According to HSE, Hg4SnTe4Se [Cm] has a ρ of 7.087 g/cm³, a ⟨d$_{NN}$⟩ of 2.792 angstrom, a lattice parameter a of 23.53 angstrom, a unit-cell edge length b of 4.557 angstrom, a length of lattice vector c of 6.712 angstrom and a conventional unit-cell parameter β of 100.5 °.

At the SCAN+rVV10 level, orthorhombic Rh$_{5}$Cu$_{2}$ [Immm, No. 71] (+2.4% uniaxial strain along [001]) (remark: doubtful: the average over energy may be far from the value at the Fermi level itself, and can even change the other way) shows a near-Fermi-level density of states (DOS, window half-width ≈ 0.2 eV) of 1.231 states/eV per atom.